DFT results

compound	symmetry	functional	result	measured
RbCrTiV2O8	P-1	r2SCAN+U	G 65 GPa; elastic modulus (E) 170 GPa	-
karrooite (magnesium dititanate)	#63	r²SCAN	K0 174 GPa	bulk modulus 165 GPa (karrooite (pseudobrookite type), ordered cations, K' fixed at 4, high-pressure X-ray diffraction)
CoAsTe	#198	r²SCAN	ΔEf -0.19 eV per atom	-
MgHf2CoNi2Sb3	Cm	r2SCAN with the gap of HSE06, with independent particles	film extinction coefficient at 365 nm 2.29; film refractive index at 365 nm 3.80	-